DFT results

Ga on the N site in alpha-gallium(III) nitride (charge +1, spin 3/2, about C3v symmetry, nucleus: N with 4 Ga at 1.92 to 1.96 Å, 3.26 Å from the atom with the most spin, mean of 9 alike) was studied in r²SCAN on HSE06 geometries (remark: in a test radical the isotropic part was over 25% off the all-electron value), where its isotropic part of the nitrogen-14 hyperfine tensor equals 5.96 MHz and its ¹⁴N dipolar HFCC A_dip (A∥ = A_iso + 2A_dip) equals 1.38 MHz.
inward diffusion of H at the Rh(110) surface (1.6 H atoms/nm², from its most stable site on the surface to that up to 2.15 Å deep) was studied in r²SCAN+rVV10 on rescaled rev-vdW-DF2 geometries, where its energy barrier for the entire pathway, neglecting zero-point vibrational energy equals 0.75 eV.
NH3 adsorbed on fluorinated rutile GeO2(110), with 5.6 terminal F and 5.6 bridging F per nm² (coverage 0.93 per nm², intact) was studied in r²SCAN+rVV10 (remark: not checked against measurements; depends on the slab's thickness), where its adsorbate binding energy E_b (more negative = stronger binding) equals -0.38 eV.
The reaction HfCl4 → HfCl3* + Cl* at a full inhibitor layer of 1,2-ethanedithiol (bound by ethanedithiol → C2H4* + 2 S* + H2; 2.0 per nm²) on bare W(110) (1.48 nm² cell) was studied in r²SCAN+rVV10 (remark: an unconfirmed saddle; the inhibitors move aside, over an unknown barrier), where its q_B(reacting W, TS) from Bader charge analysis equals 0.20 e, its q_B(reacting Hf, TS) from Bader charge analysis equals 2.32 e and its q_B(reacting Cl, TS) from Bader charge analysis equals -0.65 e.
Within r²SCAN+SOC, Pd2B (#58) (remark: not checked against measurements) is found to have a total Fermi surface area, summed over both spins of 25.4 Å⁻², a ⟨v_F⟩ of 8.23 ×10⁵ m/s and a DOS at E_F of 0.264 states/(eV atom).
the aqueous cleavage of the Si-C bond of SiF3-CH2SiH3 (a cluster model of SiC or SiCO) by F⁻ (3 further explicit waters, etchant at 1 mol/L, associative path) was studied in r²SCAN-D4/SMD//B3LYP-D4 (remark: this method missed its lab check; the change with temperature is unreliable), where its decadic logarithm of the Eyring–Polanyi rate per bond in s⁻¹ at 80 °C with etchant at 1 mol dm⁻³ equals -3.2.
Within ωB97M-V/C-PCM//B3LYP-D4, the aqueous oxidation of the Ge-Si bond of Ge(SiH3)(OH)2-SiH3 (a cluster model of SiGe) by HO2⁻ (2 further explicit waters, etchant at 1 mol/L, multistep oxidation) (remark: this method missed its lab check) is found to have a Gibbs energy of the third intermediate relative to the separated reactants (with the bond broken and nothing in its place, 25 °C) of -33.8 kJ/mol, a Gibbs energy of the fourth transition state relative to the separated reactants (Ge-O forms and O-O breaks, 25 °C) of 9.8 kJ/mol and a product-complex free energy at 25 °C, referenced to the free reactants of -470.2 kJ/mol.
Within ωB97M-V/SMD//B3LYP-D4 with no outer waters, [Cu(C7H3NO4)(H2O)2]⁰(aq) (square pyramidal, doublet, ligand bound by 2 carboxyl O and 1 ring N; ligand, in any protonation state: dipicolinate) is found to have an intrinsic atomic orbital (IAO) charge of the Cu atom of 1.40 e, an intrinsic atomic orbital charge on the dipicolinate ligand of -1.54 e, a mean q_IAO per H₂O ligand of 0.07 e, a q_IAO(most positive H) of 0.445 e and an integrated spin density on Cu of 0.72.
Within r²SCAN+rVV10//rev-vdW-DF2, the reaction Ti(CH3CH(CH3)O)(NH2)* → Ti(CH3CH(CH3)O)* + NH2* on N/Ti-terminated TiN(100) (remark: this method puts whole depositions too far uphill) is found to have a reaction energy E_rxn, non-interacting separate adsorbates of 1.91 eV.
Within HSE06 on r²SCAN geometries, an O atom (bonded to 1 In and 2 Ga; 3.35 Å from the defect) at an O vacancy holding one H (charge -1; as H on metal; the missing O was bonded to 2 In and 1 Ga; nearest metals In at 1.4 Å, In at 1.8 Å, Ga at 2.3 Å, Zn at 3.4 Å and Zn at 3.4 Å) in amorphous In-Ga-Zn-O (In:Ga:Zn = 1:3:2) (remark: such values missed their lab check; a learned potential made the glass; metals trap two of the electrons, and in HSE06 such forms are almost never as stable as charge +1) is found to have an oxygen-17 quadrupolar coupling C_Q of 5.63 MHz.
Within RPBE, N interstitial at a basal ⟨a⟩ edge dislocation in cobalt (#194) (b = 1/3⟨11-20⟩, line direction ⟨1-100⟩, slip plane (0001), one defect per 8.7 Å of dislocation line) is found to have a N nearest-neighbour distance at the dislocation core of 1.86 Å, a q_Löwdin(N) at the dislocation core of -0.94 e, a local magnetic moment of N at the dislocation core (Hirshfeld partitioning) of 0.01 μ_B, a distance from the dislocation core center to the most stable site of 3.7 Å and an excess Voronoi volume of the lowest-energy site, evaluated in the undecorated dislocation core of 5.1 %.
An O atom (neighbours Ga at 1.88 Å (which has 4 O), Ga at 1.94 Å (4 O), Zn at 2.18 Å (4 O), In at 2.31 Å (5 O); 2.68 Å from the defect) at an O vacancy (charge +2; the missing O was bonded to 1 In, 2 Ga and 1 Zn; nearest metals In at 2.2 Å, Zn at 2.4 Å, Ga at 2.5 Å, Ga at 2.8 Å and In at 3.1 Å) in a-InGaZnO4 (cooling rate 3 K/ps) was studied in LAK on r²SCAN geometries (remark: such values missed their lab check; a learned potential made the glass), where its oxygen-17 quadrupolar coupling C_Q equals -3.60 MHz and its EFG tensor asymmetry equals 0.71.